DFT results

ordered Mo0.5W0.5Pt [No. 12] by DFT (PBEsol) -> atomic volume 15.0 A^3/atom
Rb2HgGeSe4 [I-42m] by r2SCAN meta-GGA -> atomic volume 30.2 A^3/atom